First-principles data

ZrHfO4 (space group Pc), Mg substituting for Hf neighboring W substituting for Hf, polar orthorhombic phase, Hf and Zr in alternate (001) planes, charge +1, spin 1/2, about C1 symmetry, nucleus: W with 7 O at 1.77 to 2.27 Å, part of the defect, 3.77 Å from the atom with the most spin by DD-PBE0 on HSE06 geometries (remark: transition-metal guests' couplings missed their lab check; the isotropic part lacks core polarization) => axial part b of the tungsten-183 hyperfine interaction (A∥ = a_iso + 2b) -0.12 MHz
m-HfO2, W substituting for Hf neighboring a missing Hf atom, charge -1, spin 1/2, about C1 symmetry, nucleus: W with 7 O at 1.75 to 2.30 Å, part of the defect, 3.67 Å from the atom with the most spin by HSE06 (remark: transition-metal guests' couplings missed their lab check; this charge is never the stable one; the isotropic part lacks core polarization; in a test radical the isotropic part was over 25% off the all-electron value) => axial part b of the tungsten-183 hyperfine interaction (A∥ = a_iso + 2b) -0.08 MHz